{"compound": "Si (silicon)", "space_group": "Fd-3m", "system": "ordered alloy with arsenic at a site fraction x = 1/32 on the silicon sublattice, cell formula Si31As, SG I-43m, charge 0, shear plane (111), shear direction [11-2], other σij = 0", "method": "DFT (r2SCAN)", "distance between the Si-As neighbours that the load stretches most (at 38.5% shear strain) [Å]": 2.512, "distance between the Si-As neighbours that the load stretches most (at 42% shear strain) [Å]": 2.523, "distance between the Si-As neighbours that the load stretches most (at 45.5% shear strain) [Å]": 2.530}